Computed values

Calculations on H2 adsorbed on amorphous SiO2 with 4.1 OH per nm², carrying the product of O-H* + Mo(NtBu)2(NMe2)2 → O-Mo(NtBu)2(NMe2)* + HNMe2 (1.45 nm² cell) with HSE06-D3(BJ)//r2SCAN+rVV10 (remark: not checked against measurements; one patch of a glass that a learned potential made; the slab has a lower form) yield a molecular adsorption energy (negative if bound) of -0.09 eV. With rev-vdW-DF2//r2SCAN+rVV10, we obtain for CF3 on Si(100)-(2×1) with each dimer atom capped by a single Cl (intact molecule, surface coverage 0.85 nm^-2) (remark: not checked against measurements; a bond of the surface opens) an adsorption energy (negative if bound) of -0.43 eV. Calculations on triisobutylaluminium adsorbed on clean Ru(0001) surface (1.57 nm² supercell) with r2SCAN+rVV10 yield a change in the cell's dipole moment on adsorption (positive if its positive end points outward) of 0.87 e Å, a change in work function on adsorption of -1.01 eV, a zero-point correction to the adsorption energy of -0.14 eV and a harmonic entropy of adsorption (250 °C, 1 bar) of -234 J/(mol K). Calculations on an isolated pair of neutral P and Kr atoms (lowest electronic state found, relative to the separate atoms) with scalar-relativistic Hartree-Fock (remark: not checked against measurements) yield an interaction energy (3 Å apart) of 0.457 eV, an interaction energy (3.25 Å apart) of 0.229 eV and an interaction energy (3.5 Å apart) of 0.113 eV. With ωB97X-D3(BJ), we obtain for gaseous SiMe3(OEt) (name: ethoxytrimethylsilane) a zero-point energy of 4.970 eV. Calculations on an In atom (bonded to 5 O and 1 H; to 5 O without the defect; 2.10 Å from the defect) at an O vacancy holding one H (charge -1; as H on metal; the missing O was bonded to 4 In; nearest metals In at 2.0 Å, In at 2.1 Å, In at 2.2 Å, In at 2.8 Å and Ga at 3.3 Å) in a-In-Ga-O (cation ratio In:Ga = 1:2) with r²SCAN (remark: such values missed their lab check, which had only other elements; a learned potential made the glass; metals trap two of the electrons, and in HSE06 such forms are almost never as stable as charge +1) yield a quadrupole coupling C_Q of ¹¹⁵In of -112 MHz and a field-gradient asymmetry η of 0.68. Calculations on an isolated pair of neutral Ge and Ba atoms (lowest electronic state found, head-on collision, by centre-of-mass energy) with scalar-relativistic r2SCAN (remark: not checked against measurements) yield a distance of closest approach (at 1 eV) of 2.092 Å, a distance of closest approach (at 3 eV) of 1.960 Å, a distance of closest approach (at 10 eV) of 1.738 Å, a distance of closest approach (at 30 eV) of 1.484 Å, a distance of closest approach (at 100 eV) of 1.177 Å and a distance of closest approach (at 300 eV) of 0.911 Å. Calculations on gaseous YCl3(AsH3) (name: (arsine)trichloroyttrium) with ωB97X-D3(BJ) yield a Y-Cl distance (center to ligand) of 2.451 Å, a Y-As distance of 2.898 Å, a smallest As-Y-Cl angle of 91 degrees, a largest As-Y-Cl angle of 93 degrees and a Cl-Y-Cl angle of 120 degrees.